First-principles data

Calculations on ordered PtSSe₀.₂₅Te₀.₇₅ (space group R3m) with DFT-PBEsol yield a conduction-band effective mass of 0.35 m_e.

With DFT-PBEsol, we obtain for ordered Hf₀.₂₅Zr₀.₅Ti₀.₂₅O₂ (space group Pm) (uniaxial strain ε = +1.2% along [100]) a conduction-band effective mass of 1.15 m_e.

Calculations on fluorite CdF₂ with DFT-PBEsol yield a conduction-band effective mass of 0.37 m_e. Experiment gives it an electron mass of 0.4 m_e.

Calculations on magnesium tin oxide (MgSn₂O₅) (space group Cmcm) ([010] axis strained by +2%, remaining dimensions unchanged) with DFT-PBEsol yield a conduction-band effective mass of 0.26 m_e.

With DFT-PBEsol, we obtain for magnesium zirconium titanium oxide (MgZrTiO₅) (space group Amm2) (applied [100]–[010] shear of +3%) (remark: doubtful) a conduction-band effective mass of 2.86 m_e.

With DFT-PBEsol, we obtain for HgMnTe2 (space group Cm) a conduction-band effective mass of 0.08 m_e.

Calculations on ordered ScGa₀.₅Al₀.₅O₃ (space group Cm) with LAK yield a conduction-band effective mass of 0.55 m_e.

Calculations on ordered AlP₀.₂₅As₀.₇₅ (space group Pmm2) with DFT-PBEsol yield a conduction-band effective mass of 0.30 m_e.

With DFT (LDA), we obtain for PbGeSSe (space group Pmc2₁) (biaxially strained by -1% in the (010) plane) (remark: doubtful) a conduction-band effective mass of 0.21 m_e.

Calculations on ordered AlTe₀.₅Se₀.₅ (space group R3m) with LDA (VWN) (remark: doubtful) yield a conduction-band effective mass of 0.38 m_e.

With DFT (LDA), we obtain for ordered PbSe₀.₁₂₅Te₀.₈₇₅ (space group C2/m) ([010] axis strained by +1.6%, remaining dimensions unchanged) a conduction-band effective mass of 0.12 m_e.

With DFT-PBE, we obtain for lithium mercury iodide (Li₂HgI₄) (space group I4̄) a conduction-band effective mass of 0.47 m_e.

With DFT-PBEsol, we obtain for In6P5As (space group Cm) (+1% uniaxial strain along [001]) a conduction-band effective mass of 0.03 m_e.

With GLLB-SC, we obtain for cadmium sulfide (CdS) (space group P6₃mc) (biaxially strained by +0.5% in the (101̄0) plane) a conduction-band effective mass of 0.17 m_e. In experiments on unstrained CdS (phase not stated), the electron mass is 0.2 m_e (isotropic).

Calculations on BaCdF4 (space group R-3m) with DFT-PBE yield a conduction-band effective mass of 0.55 m_e.

With vdW-DF-cx, we obtain for K2NiF4-type Ca₂SiO₄ a conduction-band effective mass of 0.62 m_e.

With r2SCAN+rVV10, we obtain for SrMgS2 (space group P4/mmm) a conduction-band effective mass of 0.22 m_e.

With DFT-PBEsol, we obtain for ordered ZnSe₀.₂₅Te₀.₇₅ (space group P3m1) a conduction-band effective mass of 0.10 m_e.

Calculations on In3Al3P4As2 (space group Cm) (+1.6% biaxial strain in the (010) plane) with DFT-PBEsol yield a conduction-band effective mass of 0.10 m_e.

Calculations on ordered In₀.₅Sc₀.₅N (space group C2/m) with DFT-PBE yield a conduction-band effective mass of 0.16 m_e.

Calculations on BiTeF (space group P6₃mc) with PBEsol+D3(BJ) yield a conduction-band effective mass of 0.25 m_e.

Calculations on RbSbF₆ (space group R3̄) with DFT-r2SCAN yield a conduction-band effective mass of 0.82 m_e.

With r2SCAN+D3(BJ), we obtain for In4TeSeS2 (space group P3m1) a conduction-band effective mass of 0.14 m_e.

Calculations on zinc-blende AlP (space group F4̄3m) (uniaxial strain ε = +3.6% along [110]) with DFT (LDA) (remark: doubtful: the result may have an error that comes from the set-up or the analysis) yield a conduction-band effective mass of 0.34 m_e.